CdMn2Te4Zn (Cm, no. 8) (+2% biaxial strain in the (001) plane, other dimensions held) was studied in DFT (PBEsol), where its net moment equals 1.25 μB/atom.
Within HSEsol, double perovskite Ba2CoMoO6 (remark: not the ground state) is found to have a net moment of 0.30 μB/atom.
NdO4Ta (P2/c, no. 13) (+2% biaxial strain in the (010) plane) was studied in DFT (PBEsol), where its net moment equals 0.50 μB/atom.
Fe3Mn (P4/mmm, no. 123) was studied in DFT (PBE), where its net moment equals 1.78 μB/atom.
Co3NiRu (R3m, no. 160) was studied in DFT-LDA, where its net moment equals 0.98 μB/atom.
Within TPSS, Ag3Co3Sn2 (R3m, no. 160) (spins ferromagnetic) is found to have a net moment of 0.35 μB/atom.
AgAlCoCu (I-4m2, no. 119) (+2% biaxial strain in the (001) plane, other dimensions held) was studied in DFT (PBEsol), where its net moment equals 0.00 μB/atom.
NiPt (R-3m, no. 166) was studied in WC, where its net moment equals 0.49 μB/atom. Experimentally, NiPt (disordered, Fm-3m) has a saturation moment per atom of 0.25 μB (disordered, vibrating sample magnetometer).